DFT results

We ran PBEsol on beta-Ti3Au (Pm-3n, #223) and found that its net magnetization is 0.00 μB per atom.

When Mo3Sb7 (Im-3m) is calculated with r2SCAN0, the net magnetization is 0.20 μB per atom.

We ran vdW-DF-cx on B2 LuPd and found that its net magnetization is 0.00 μB per atom.

When Cu2CoSnS4 (I-42m) is calculated with PBEsol (remark: in its own antiferromagnetic order), the net magnetization is 0.00 μB per atom.

We ran rVV10 on KV4O10 (Cmcm) (remark: in its own antiferromagnetic order) and found that its net magnetization is 0.00 μB per atom.

We ran revPBE on chalcopyrite manganese germanium diphosphide (remark: in its own antiferromagnetic order) and found that its net magnetization is 0.00 μB per atom.

We ran vdW-DF2 on CsGdCdSe3 (Cmcm) (remark: in its own antiferromagnetic order) and found that its net magnetization is 0.00 μB per atom.

We ran BLYP on BaFe12O19 (P63/mmc) and found that its net magnetization is 0.62 μB per atom. In experiments on it, the saturation moment per atom is 0.625 μB (M-type hexagonal ferrite (magnetoplumbite), 0 K).

We ran AM05 on iridium (Ir) and found that its net magnetization is 0.00 μB per atom.

When braunite Mn7SiO12 is calculated with vdW-DF-cx, the net magnetization is 0.00 μB per atom.

When NaCl-type cerium monosulfide is calculated with AM05, the net magnetization is 0.00 μB per atom.

We ran LAK on iron pyroborate (Fe2B2O5) (P-1, #2) (remark: in its own antiferromagnetic order) and found that its net magnetization is 0.00 μB per atom.